First-principles data

When Ti6GeSi2 (P-62m) is calculated with DFT-r2SCAN, the real relative permittivity (n² − k²) at 633 nm is -5.8 and the imaginary part of the dielectric constant at a wavelength of 633 nm is 17.
When BaSrAgZn (Amm2) is calculated with DFT-r2SCAN, the real relative permittivity (n² − k²) at 633 nm is -8.9 and the imaginary part of the dielectric constant at a wavelength of 633 nm is 7.5.
We ran DFT-r2SCAN on anti-CdI2-type dititanium monoxide and found that its real relative permittivity (n² − k²) at 633 nm is 1.4 and its imaginary part of the dielectric constant at a wavelength of 633 nm is 19.
We ran DFT-r2SCAN on La3SrGe8 (P-4m2) and found that its real relative permittivity (n² − k²) at 633 nm is -5.8 and its imaginary part of the dielectric constant at a wavelength of 633 nm is 17.
We ran DFT-r2SCAN on Al2GdSi2 (P-3m1) and found that its real relative permittivity (n² − k²) at 633 nm is 8.4 and its imaginary part of the dielectric constant at a wavelength of 633 nm is 18.
When Pd2ThGd (Amm2) is calculated with DFT-r2SCAN, the real relative permittivity (n² − k²) at 633 nm is -0.42 and the imaginary part of the dielectric constant at a wavelength of 633 nm is 16.
When MgPtIn (P-62m) is calculated with DFT-r2SCAN, the real relative permittivity (n² − k²) at 633 nm is -16 and the imaginary part of the dielectric constant at a wavelength of 633 nm is 16.
We ran r2SCAN+rVV10 on CrBiSe2 (R-3m) and found that its real relative permittivity (n² − k²) at 633 nm is 8.1 and its imaginary part of the dielectric constant at a wavelength of 633 nm is 15.